Calculated properties

When the (001) surface of tetragonal scheelite BiVO4 (I41/a) is calculated with r2SCAN+rVV10, the surface energy is 0.6 J/m2.